With r2SCAN on r2SCAN+rVV10 geometries, we obtain for a surface Ta atom (bonded to 10 Ta, and to 2 C of the adsorbate; 0.1 Å above the adsorbate-free surface's top heavy atom; one of 2 alike) beside intact adsorbed pyridine on adsorbate-free Ta(110) (coverage 0.81 per nm²) a Bader charge of Ta (ground state) of 0.38 e, a Bader charge of Ta (with the core hole, counting its charge) of -0.36 e and a range of the initial-state Ta 4f7/2 shifts over the like atoms (highest less lowest) of 0.16 eV.